- Cu5Au5Sn2 (P2), 1 + 1 superlattice: SevenNet-0 (machine-learned potential) modulus of rigidity (Hill average) 10.32 GPa, Hill Young's modulus EH 30.08 GPa, ν_VRH 0.457, polycrystalline longitudinal elastic wave velocity vl 3.182 km/s, speed of sound (shear waves, polycrystal) 0.892 km/s, Debye temperature derived from elastic moduli 119.1 K
- IrRhCo8 (P21/m), 2 + 2 superlattice: PET-OMat-S (machine-learned potential) modulus of rigidity (Hill average) 92.03 GPa, Hill Young's modulus EH 232.5 GPa, ν_VRH 0.263, polycrystalline longitudinal elastic wave velocity vl 5.130 km/s, speed of sound (shear waves, polycrystal) 2.907 km/s, Debye temperature derived from elastic moduli 424.1 K
- BAl2PSb2 (Imm2): DFT-PBEsol modulus of rigidity (Hill average) 38.32 GPa, Hill Young's modulus EH 97.58 GPa, maximum zone-centre phonon frequency ω_max of the modelled cell 541.3 cm^-1, ν_VRH 0.273, Vickers hardness (empirical model) 5.787 GPa, polycrystalline longitudinal elastic wave velocity vl 5.355 km/s
- Cr3Fe3N2 (P312), 2 + 2 superlattice: MACE-MPA-0 (machine-learned potential) modulus of rigidity (Hill average) 90.08 GPa, Hill Young's modulus EH 227.9 GPa, ν_VRH 0.265, polycrystalline longitudinal elastic wave velocity vl 6.216 km/s, speed of sound (shear waves, polycrystal) 3.514 km/s, Debye temperature derived from elastic moduli 540.0 K